Calculated properties

Q: What does r2SCAN give for a neutral Pd antisite on the Al site (PdAl) in Sr3Pd7Al2 intermetallic in C2/m, no. 12 (relative to the pure elements, supercell of 36 atoms)?
A: The E_form is 1.39 eV.

Task: estimate the r2SCAN result for the neutral F vacancy (Vac_F) in AgVF6 (silver vanadium fluoride) in R-3, no. 148 (relative to the pure elements, supercell of 32 atoms).
Answer: E_form 2.91 eV

Task: estimate the LDA result for the neutral Ag vacancy (VAg) (site 2 of 2) in AgPS4 in P-1, no. 2 (relative to the pure elements, supercell of 36 atoms) (remark: doubtful: it includes the strain energy of another functional's geometry).
Answer: E_form 1.55 eV

Task: estimate the PBEsol result for a neutral Hg interstitial in MgHg6Te7 in Cm (42-atom cell, from the pure elements).
Answer: E_form 1.20 eV

Q: What does r2SCAN give for a neutral Ga vacancy (8-fold site) in FeCo4Ga3 in R-3m (32-atom cell, from the pure elements) (remark: doubtful)?
A: The E_form is 2.64 eV.

Q: What does PBEsol+D3(BJ) give for the neutral Ga vacancy (VGa) in GaP (gallium phosphide) in R-3m, no. 166 (28-atom host supercell, P-rich regime) (remark: doubtful: it includes the strain energy of another functional's geometry)?
A: The E_form is 2.69 eV.

Q: What does PBEsol give for a neutral Sr vacancy in Rb2SrCaAs2 in P-4m2 (24-atom cell, from the pure elements)?
A: The E_form is 4.09 eV.

Q: What does OFR2 give for the neutral C vacancy (VC) (site 2 of 5) in TiMo2Si2C5 in P3m1, no. 156 (relative to the pure elements, supercell of 40 atoms) (remark: doubtful: it includes the strain energy of another functional's geometry)?
A: The E_form is 0.77 eV.

Q: What does PET-OMat-S (machine-learned potential) give for a neutral Ti vacancy in Ti2Ta5 in I4/mmm (35-atom cell, Ta-rich) (remark: doubtful: the cell's symmetry or starting geometry may have kept it from a lower structure)?
A: The E_form is 1.33 eV.

Q: What does LDA give for a neutral K interstitial in BaSi2 in P4332 (24-atom cell, Si-rich) (remark: doubtful: it includes the strain energy of another functional's geometry)?
A: The E_form is 3.54 eV.

Q: What does HSE06 give for the neutral Ru vacancy (VRu) in MgRuAs (magnesium ruthenium arsenide) in P-62m, no. 189 (relative to the pure elements, supercell of 54 atoms) (remark: doubtful: it includes the strain energy of another functional's geometry)?
A: The E_form is 1.49 eV.

Q: What does MS-PBEl give for the neutral Nb vacancy (VNb) (site 1 of 4) in Nb4MoCN4 in P3m1, no. 156 (relative to the pure elements, supercell of 40 atoms) (remark: doubtful: it includes the strain energy of another functional's geometry)?
A: The E_form is 4.04 eV.